First-principles data

crystal  case  method  zero-point vibrational energy (ZPVE) correction to the barrier height from the adsorbed state [eV]  ΔZPE (separated reactants → TS) [eV]  ZPE correction to E_ads (before reaction) [eV]  change in zero-point energy from isolated reactants to isolated products [eV]
(101) surface of α-cristobalite SiO₂ with a single-silanol density of 4.9 nm⁻²  etch step (*O)3Si(CH3) + CF3(g) → (*O)3Si(CH2•) + CHF3(g) (CF3• taking H), A_cell = 1.63 nm²  r2SCAN+rVV10  -0.13  -0.11  0.01  -0.01